DFT results

Within derived from r2SCAN and from the RPA on the volume (on r2SCAN's orbitals), Cs2TeI4Cl2 in C2/m is found to have a decrease in size with the random phase approximation of 6.0 %. CsAgI2 in Cmcm was studied in derived from r2SCAN and from the RPA on the volume (on r2SCAN's orbitals), where its decrease in size with the random phase approximation equals 4.1 %. Within derived from r2SCAN and from the RPA on the volume (on r2SCAN's orbitals), Ag2ZnI4 in I-4 is found to have a decrease in size with the random phase approximation of 3.5 %. AgBI4 in Cmcm was studied in derived from r2SCAN and from the RPA on the volume (on r2SCAN's orbitals), where its decrease in size with the random phase approximation equals 4.2 %. Within derived from r2SCAN and from the RPA on the volume (on r2SCAN's orbitals), CsAg in Pm-3m is found to have a decrease in size with the random phase approximation of 2.5 %. Within derived from r2SCAN and from the RPA on the volume (on r2SCAN's orbitals), CaSnCl6 in R-3 is found to have a decrease in size with the random phase approximation of 3.7 %. Within derived from r2SCAN and from the RPA on the volume (on r2SCAN's orbitals), AgGaI4 in I-4 is found to have a decrease in size with the random phase approximation of 7.1 %.